DFT (r2SCAN) gives a Pt-on-Au substitution (site 3 of 4) in Pd$_3$Au$_7$ in C2/m, #12 (dopant: Pt, 2.86%) a lattice parameter along the a axis of 14.56 Å, a b lattice parameter of 4.092 Å, a c-axis lattice parameter of 5.709 Å, an average of the 12 shortest interatomic distances from the doping site of 2.845 Å and a relative change in volume per atom of -0.255 %.
vdW-DF-cx gives a (100) film of Pt$_2$Pd$_3$Zn$_2$ (thickness: approx. 13 Å, indexing: ordered cell, substitution: Cu for outermost Pd) an electron work function of 4.40 eV.
DFT-PBEsol gives CrPd$_{14}$Ag in P4/mmm, #123 a lattice parameter along the a axis of 5.492 Å and a c-axis lattice parameter of 7.720 Å.
DFT-PBEsol gives the (010) face of Mn$_2$Al$_3$Si$_2$ in Cm, #8 (d$_{slab}$ = 4.5 Å) (remark: doubtful) an avg. NN distance r$_{NN}$ of 2.428 Å, a vertical distance between the film's topmost and bottommost nuclei of 3.438 Å and a shortest interatomic distance of 2.322 Å.
hybrid DFT (HSE06) predicts that a (010) film of Y$_2$Ni$_2$Sn (t ≈ 11 Å, outermost Ni atoms replaced with Au) has a near-Fermi-level density of states (DOS, window half-width ≈ 0.2 eV) of 0.479 states/eV per atom.
r2SCAN+rVV10 predicts that the neutral F vacancy (site 1 of 4) in TlInTiF$_6$ in Cm, #8 (simulation box of 36 atoms) has a total magnetization of the cell of 1 μ_B and a highest spin magnetic moment among all atomic sites of 0.528 μ_B.
DFT-PBEsol gives TaRuCu$_3$Pt in R3m, #160 a ΔH$_f$ of -0.06 eV/atom.
DFT-PBEsol predicts that a P-on-N substitution in Hf$_4$BN$_2$ in Cmcm, #63 (site fraction 1/12) has a near-Fermi-level density of states (DOS, window half-width ≈ 0.4 eV) of 0.391 states/eV per atom.